Simulation summary

Calculations on Ta2Cr3Si (P63/mmc) with r²SCAN yield a colour CIELAB (L*) of 82, a colour CIELAB (a*) of 0.00, a colour CIELAB (b*) of 1 and a colour CIELAB (C*) of 1.
Calculations on LaHfPt (P4/nmm) with r²SCAN yield a unscreened plasma energy of free electrons of 4.25 eV, a least unscreened plasma energy over polarisations of 3.87 eV, a lowest plasmon of 12.80 eV, a sunlight absorbed by an opaque piece of 48 %, a daylight through a 10 nm film of 27 % and a width of hyperbolic range of 0.00 eV.